Computed values

| crystal | case | theory | remark | result |
|---|---|---|---|---|
| amorphous oxide of Ga and Zn in the atomic ratio 1:2 | interstitial H (charge 0; as H on metal; nearest metals Zn at 1.7 Å, Zn at 1.9 Å, Ga at 2.9 Å, Zn at 3.6 Å and Ga at 3.7 Å) | HSE06 | not checked against measurements; a learned potential made the glass; the structure isn't a minimum in HSE06 | E(q) − ½[E(q−1) + E(q+1)], positive when this form is never stable, hydride only at -1 2.10 eV |
| low-density non-crystalline InGaZnO4 (mass density 4.75 g/cm³) | O vacancy holding one H (charge 0; as H on metal; the missing O was bonded to 2 In and 1 Zn; nearest metals In at 1.6 Å, Zn at 2.4 Å, In at 2.4 Å, Ga at 3.0 Å and In at 3.7 Å) | HSE06 | not checked against measurements; a learned potential made the glass; it may ionize in a larger cell | energy measured from the midpoint of the two neighbouring charge states' energies (never thermodynamically stable if positive) 0.68 eV |
| amorphous oxide of Ga and Zn in the atomic ratio 2:1 | O vacancy (charge +1; the missing O was bonded to 2 Ga and 1 Zn; nearest metals Ga at 1.8 Å, Zn at 1.9 Å, Ga at 2.2 Å, Ga at 2.7 Å and Zn at 3.3 Å) | HSE06 | not checked against measurements; a learned potential made the glass | energy measured from the midpoint of the two neighbouring charge states' energies (never thermodynamically stable if positive) 0.27 eV |
| a-In–Ga–Zn–O with cation ratio In:Ga:Zn = 1:1:2 | O vacancy with one H 3.6 Å away (charge 0; as H on metal; the missing O was bonded to 1 In, 1 Ga and 2 Zn; the metals nearest to the vacant site are In at 2.0 Å, In at 2.0 Å, Zn at 2.1 Å, Ga at 2.6 Å and Zn at 3.3 Å) | HSE06 | not checked against measurements; a learned potential made the glass; it may ionize in a larger cell | energy measured from the midpoint of the two neighbouring charge states' energies (never thermodynamically stable if positive) 0.99 eV |
| amorphous oxide of In and Zn in the atomic ratio 2:1 | interstitial H (charge 0; as H on metal; nearest metals Zn at 1.7 Å, Zn at 2.4 Å, In at 2.8 Å, In at 3.1 Å and Zn at 3.2 Å) | HSE06 | not checked against measurements; a learned potential made the glass; the structure isn't a minimum in HSE06 | E(q) − ½[E(q−1) + E(q+1)], positive when this form is never stable, hydride only at -1 2.02 eV |
| a-In–Ga–Zn–O with cation ratio In:Ga:Zn = 1:3:2 | O vacancy holding one H (charge 0; as H on metal; the missing O was bonded to 1 In and 2 Ga; nearest metals Ga at 1.8 Å, Ga at 2.0 Å, In at 2.4 Å, Zn at 3.3 Å and In at 3.6 Å) | HSE06 | not checked against measurements; a learned potential made the glass | energy measured from the midpoint of the two neighbouring charge states' energies (never thermodynamically stable if positive) 0.36 eV |
| amorphous oxide of In and Zn in the atomic ratio 1:5 | interstitial H (charge 0; as H on metal; nearest metals Zn at 1.7 Å, Zn at 1.8 Å, Zn at 2.1 Å, Zn at 3.0 Å and Zn at 3.1 Å) | HSE06 | not checked against measurements; a learned potential made the glass; the structure isn't a minimum in HSE06 | E(q) − ½[E(q−1) + E(q+1)], positive when this form is never stable, hydride only at -1 2.25 eV |
| amorphous oxide of Ga and Zn in the atomic ratio 1:5 | O vacancy holding one H (charge 0; as H on metal; the missing O was bonded to 4 Zn; nearest metals Zn at 1.8 Å, Zn at 1.9 Å, Zn at 2.1 Å, Zn at 2.4 Å and Zn at 3.6 Å) | HSE06 | not checked against measurements; a learned potential made the glass | energy measured from the midpoint of the two neighbouring charge states' energies (never thermodynamically stable if positive) 0.52 eV |
| amorphous oxide of In and Ga in the atomic ratio 2:1 | O vacancy (charge +1; the missing O was bonded to 2 In and 2 Ga; nearest metals Ga at 1.8 Å, In at 2.5 Å, Ga at 2.6 Å, In at 2.8 Å and Ga at 3.4 Å) | HSE06 | not checked against measurements; a learned potential made the glass; it may ionize in a larger cell | energy measured from the midpoint of the two neighbouring charge states' energies (never thermodynamically stable if positive) 1.91 eV |